Simulation summary

Q: What does r2SCAN give for tetragonal Ru2TiGa intermetallic (space group P4/mmm)?
A: The Vzz(Ru) is -5.08 ×10²¹ V/m², the Ru quadrupolar asymmetry parameter ηQ is 0.28, the Ru quadrupolar coupling constant CQ (absolute value) is 56.5 MHz, the maximum ruthenium nuclear quadrupole resonance (NQR) frequency is 16.7 MHz, the Vzz(Ti) is -1.02 ×10²¹ V/m² and the Ti quadrupolar asymmetry parameter ηQ is 0.00.

Q: What does r2SCAN+rVV10 give for trigonal RbNaThBr6 (rubidium sodium thorium bromide) (space group P-31c)?
A: The Vzz(Br) is 6.73 ×10²¹ V/m², the Br quadrupolar asymmetry parameter ηQ is 0.44, the Br quadrupolar coupling constant CQ (absolute value) is 50.2 MHz and the maximum bromine nuclear quadrupole resonance (NQR) frequency is 25.9 MHz.

Q: What does r2SCAN give for tetragonal FeScBC (space group P4/nmm)?
A: The Vzz(Sc) is 0.01 ×10²¹ V/m², the Vzz(Fe) is 2.92 ×10²¹ V/m², the Fe quadrupolar asymmetry parameter ηQ is 0.00, the Vzz(B) is -2.03 ×10²¹ V/m², the B quadrupolar asymmetry parameter ηQ is 0.00 and the B quadrupolar coupling constant CQ (absolute value) is 1.99 MHz.

Q: What does r2SCAN give for monoclinic Fe4NiIr intermetallic (space group P2_1/m)?
A: The Vzz(Ni) is -4.41 ×10²¹ V/m², the Ni quadrupolar asymmetry parameter ηQ is 0.27, the Ni quadrupolar coupling constant CQ (absolute value) is 17.3 MHz and the maximum nickel nuclear quadrupole resonance (NQR) frequency is 8.75 MHz.

Task: estimate the r2SCAN result for Mg2Pt9Sn (space group P4/mmm).
Answer: Vzz(Mg) -0.03 ×10²¹ V/m², Vzz(Sn) 2.54 ×10²¹ V/m² and Sn quadrupolar asymmetry parameter ηQ 0.00

Task: estimate the r2SCAN result for monoclinic LaY2C6 (lanthanum yttrium carbide) (space group C2/m).
Answer: Vzz(La) -17.6 ×10²¹ V/m², La quadrupolar asymmetry parameter ηQ 0.49, La quadrupolar coupling constant CQ (absolute value) 87.7 MHz, maximum lanthanum nuclear quadrupole resonance (NQR) frequency 18.3 MHz, Vzz(Y) -12.8 ×10²¹ V/m² and Y quadrupolar asymmetry parameter ηQ 0.08

Task: estimate the r2SCAN result for orthorhombic Nb2PdPt3 intermetallic (space group Pmm2).
Answer: Vzz(Pd) 3.78 ×10²¹ V/m², Pd quadrupolar asymmetry parameter ηQ 0.20, Pd quadrupolar coupling constant CQ (absolute value) 60.4 MHz and maximum palladium nuclear quadrupole resonance (NQR) frequency 18.0 MHz

Q: What does r2SCAN+rVV10 give for hexagonal La3HfSb5 (lanthanum hafnium antimonide) (space group P6_3/mcm)?
A: The Vzz(La) is 2.67 ×10²¹ V/m², the La quadrupolar asymmetry parameter ηQ is 0.30, the La quadrupolar coupling constant CQ (absolute value) is 13.3 MHz, the maximum lanthanum nuclear quadrupole resonance (NQR) frequency is 2.82 MHz, the Vzz(Hf) is -16.2 ×10²¹ V/m² and the Hf quadrupolar asymmetry parameter ηQ is 0.00.

Q: What does r2SCAN+rVV10 give for tetragonal NbSiTe (space group P4/nmm)?
A: The Vzz(Te) is -4.37 ×10²¹ V/m² and the Te quadrupolar asymmetry parameter ηQ is 0.00.

Task: estimate the r2SCAN+U result for orthorhombic MnGdGe2O7 (space group Cmme).
Answer: Vzz(Gd) 17.9 ×10²¹ V/m², Gd quadrupolar asymmetry parameter ηQ 0.58, Gd quadrupolar coupling constant CQ (absolute value) 550 MHz, maximum gadolinium nuclear quadrupole resonance (NQR) frequency 290 MHz, Vzz(Mn) 2.50 ×10²¹ V/m² and Mn quadrupolar asymmetry parameter ηQ 0.07

Q: What does r2SCAN+rVV10 give for orthorhombic Sr2SnN (strontium tin nitride) (space group Cmcm)?
A: The Vzz(Sn) is -11.2 ×10²¹ V/m², the Sn quadrupolar asymmetry parameter ηQ is 0.29, the Vzz(N) is -0.72 ×10²¹ V/m², the N quadrupolar asymmetry parameter ηQ is 0.15, the N quadrupolar coupling constant CQ (absolute value) is 0.354 MHz and the maximum nitrogen nuclear quadrupole resonance (NQR) frequency is 0.279 MHz.

Task: estimate the r2SCAN result for orthorhombic K2Rh3S4 (potassium rhodium sulfide) (space group Fmmm).
Answer: Vzz(K) -0.89 ×10²¹ V/m², K quadrupolar asymmetry parameter ηQ 0.10, K quadrupolar coupling constant CQ (absolute value) 1.29 MHz, maximum potassium nuclear quadrupole resonance (NQR) frequency 0.647 MHz, Vzz(S) -4.98 ×10²¹ V/m² and S quadrupolar asymmetry parameter ηQ 0.07

Q: What does r2SCAN give for tetragonal Ta5Ga2Al intermetallic (space group I4/mcm)?
A: The Vzz(Ga) is 5.44 ×10²¹ V/m², the Ga quadrupolar asymmetry parameter ηQ is 0.55, the Ga quadrupolar coupling constant CQ (absolute value) is 22.5 MHz, the maximum gallium nuclear quadrupole resonance (NQR) frequency is 11.8 MHz, the Vzz(Al) is 0.55 ×10²¹ V/m² and the Al quadrupolar asymmetry parameter ηQ is 0.00.

Task: estimate the r2SCAN result for Ba2Zn3InGa4 (space group P-4m2).
Answer: Vzz(Ba) 4.38 ×10²¹ V/m², Ba quadrupolar asymmetry parameter ηQ 0.42, Ba quadrupolar coupling constant CQ (absolute value) 25.0 MHz, maximum barium nuclear quadrupole resonance (NQR) frequency 12.9 MHz, Vzz(In) -7.93 ×10²¹ V/m² and In quadrupolar asymmetry parameter ηQ 0.00

Q: What does r2SCAN+rVV10 give for trigonal CsUTaS6 (cesium uranium tantalum sulfide) (space group P312)?
A: The Vzz(Ta) is -10.5 ×10²¹ V/m², the Ta quadrupolar asymmetry parameter ηQ is 0.00, the Ta quadrupolar coupling constant CQ (absolute value) is 805 MHz, the maximum tantalum nuclear quadrupole resonance (NQR) frequency is 173 MHz, the Vzz(S) is 2.60 ×10²¹ V/m² and the S quadrupolar asymmetry parameter ηQ is 0.53.

Task: estimate the r2SCAN+rVV10 result for CeSnCl6 (space group P-31c).
Answer: Vzz(Sn) -0.34 ×10²¹ V/m², Sn quadrupolar asymmetry parameter ηQ 0.00, Vzz(Cl) 8.32 ×10²¹ V/m², Cl quadrupolar asymmetry parameter ηQ 0.35, Cl quadrupolar coupling constant CQ (absolute value) 16.4 MHz and maximum chlorine nuclear quadrupole resonance (NQR) frequency 8.38 MHz

Q: What does r2SCAN give for monoclinic ordered V3W0.5Mo1.5 (space group P2_1/m)?
A: The Vzz(W) is 2.82 ×10²¹ V/m² and the W quadrupolar asymmetry parameter ηQ is 0.13.

Task: estimate the r2SCAN result for tetragonal sodium hexafluoroplumbate (space group P4_2/mnm).
Answer: Vzz(Na) 0.48 ×10²¹ V/m², Na quadrupolar asymmetry parameter ηQ 0.73, Na quadrupolar coupling constant CQ (absolute value) 1.20 MHz, maximum sodium nuclear quadrupole resonance (NQR) frequency 0.650 MHz, Vzz(Pb) -8.85 ×10²¹ V/m² and Pb quadrupolar asymmetry parameter ηQ 0.98

Q: What does r2SCAN give for orthorhombic NaCuSnO3 (sodium copper tin oxide) (space group Pnma)?
A: The Vzz(Na) is 1.76 ×10²¹ V/m², the Na quadrupolar asymmetry parameter ηQ is 0.95, the Na quadrupolar coupling constant CQ (absolute value) is 4.43 MHz, the maximum sodium nuclear quadrupole resonance (NQR) frequency is 2.52 MHz, the Vzz(Cu) is -8.81 ×10²¹ V/m² and the Cu quadrupolar asymmetry parameter ηQ is 0.09.

Q: What does r2SCAN give for hexagonal YHPo (space group P-6m2)?
A: The Vzz(Po) is 19.9 ×10²¹ V/m² and the Po quadrupolar asymmetry parameter ηQ is 0.00.

Task: estimate the r2SCAN result for Y3Sc2Al3O12 garnet.
Answer: Vzz(Al) -1.73 ×10²¹ V/m², Al quadrupolar asymmetry parameter ηQ 0.00, Al quadrupolar coupling constant CQ (absolute value) 6.13 MHz, maximum aluminum nuclear quadrupole resonance (NQR) frequency 1.84 MHz, Vzz(O) 2.32 ×10²¹ V/m² and O quadrupolar asymmetry parameter ηQ 0.65

Task: estimate the r2SCAN+rVV10 result for orthorhombic FeAlH3 (iron aluminum hydride) (space group Cmcm).
Answer: Vzz(Fe) 4.82 ×10²¹ V/m², Fe quadrupolar asymmetry parameter ηQ 0.25, Vzz(Al) 2.98 ×10²¹ V/m², Al quadrupolar asymmetry parameter ηQ 0.15, Al quadrupolar coupling constant CQ (absolute value) 10.6 MHz and maximum aluminum nuclear quadrupole resonance (NQR) frequency 3.15 MHz

Task: estimate the r2SCAN result for La2Ni4AuSi3 (space group P-4m2).
Answer: Vzz(La) -4.49 ×10²¹ V/m², La quadrupolar asymmetry parameter ηQ 0.48, La quadrupolar coupling constant CQ (absolute value) 22.4 MHz and maximum lanthanum nuclear quadrupole resonance (NQR) frequency 4.68 MHz

Task: estimate the r2SCAN result for orthorhombic potassium metavanadate (space group Pbcm).
Answer: Vzz(K) -2.01 ×10²¹ V/m², K quadrupolar asymmetry parameter ηQ 0.92, K quadrupolar coupling constant CQ (absolute value) 2.94 MHz, maximum potassium nuclear quadrupole resonance (NQR) frequency 1.67 MHz, Vzz(V) 4.17 ×10²¹ V/m² and V quadrupolar asymmetry parameter ηQ 0.92

Task: estimate the r2SCAN result for SrCuH3 (space group Cmc21).
Answer: Vzz(Sr) 3.91 ×10²¹ V/m², Sr quadrupolar asymmetry parameter ηQ 0.15, Sr quadrupolar coupling constant CQ (absolute value) 28.8 MHz, maximum strontium nuclear quadrupole resonance (NQR) frequency 4.79 MHz, Vzz(Cu) 0.97 ×10²¹ V/m² and Cu quadrupolar asymmetry parameter ηQ 0.61

Q: What does r2SCAN give for monoclinic YAgSnS3 (yttrium silver tin sulfide) (space group C2/m)?
A: The Vzz(Ag) is -5.92 ×10²¹ V/m², the Ag quadrupolar asymmetry parameter ηQ is 0.21, the Vzz(Y) is 1.07 ×10²¹ V/m², the Y quadrupolar asymmetry parameter ηQ is 0.27, the Vzz(Sn) is 6.59 ×10²¹ V/m² and the Sn quadrupolar asymmetry parameter ηQ is 0.32.

Q: What does r2SCAN give for triclinic Y13In2 intermetallic (space group P-1)?
A: The Vzz(In) is -4.50 ×10²¹ V/m², the In quadrupolar asymmetry parameter ηQ is 0.51, the In quadrupolar coupling constant CQ (absolute value) is 83.9 MHz and the maximum indium nuclear quadrupole resonance (NQR) frequency is 13.7 MHz.

Task: estimate the r2SCAN result for rhombohedral Ti2FeCo3 intermetallic (space group R-3m).
Answer: Vzz(Ti) -0.12 ×10²¹ V/m², Ti quadrupolar asymmetry parameter ηQ 0.00, Ti quadrupolar coupling constant CQ (absolute value) 0.740 MHz, maximum titanium nuclear quadrupole resonance (NQR) frequency 0.159 MHz, Vzz(Fe) -3.87 ×10²¹ V/m² and Fe quadrupolar asymmetry parameter ηQ 0.00

Task: estimate the r2SCAN+rVV10 result for monoclinic K3Sr2USe6 (potassium strontium uranium selenide) (space group C2/m).
Answer: Vzz(Sr) 2.29 ×10²¹ V/m², Sr quadrupolar asymmetry parameter ηQ 0.05, Sr quadrupolar coupling constant CQ (absolute value) 16.9 MHz and maximum strontium nuclear quadrupole resonance (NQR) frequency 2.81 MHz

Task: estimate the r2SCAN+rVV10 result for BaMnBiF (space group P4/nmm).
Answer: Vzz(Ba) 4.39 ×10²¹ V/m², Ba quadrupolar asymmetry parameter ηQ 0.00, Ba quadrupolar coupling constant CQ (absolute value) 25.1 MHz, maximum barium nuclear quadrupole resonance (NQR) frequency 12.5 MHz, Vzz(Mn) 0.76 ×10²¹ V/m² and Mn quadrupolar asymmetry parameter ηQ 0.00

Task: estimate the r2SCAN+rVV10 result for orthorhombic SbBrF8 (space group Pcca).
Answer: Vzz(Sb) -7.16 ×10²¹ V/m², Sb quadrupolar asymmetry parameter ηQ 0.28, Sb quadrupolar coupling constant CQ (absolute value) 94.1 MHz, maximum antimony nuclear quadrupole resonance (NQR) frequency 27.8 MHz, Vzz(Br) -164 ×10²¹ V/m² and Br quadrupolar asymmetry parameter ηQ 0.14

Q: What does r2SCAN give for trigonal NbSrSbO6 (space group P-31c)?
A: The Vzz(O) is 5.90 ×10²¹ V/m², the O quadrupolar asymmetry parameter ηQ is 0.34, the O quadrupolar coupling constant CQ (absolute value) is 3.65 MHz and the maximum oxygen nuclear quadrupole resonance (NQR) frequency is 1.07 MHz.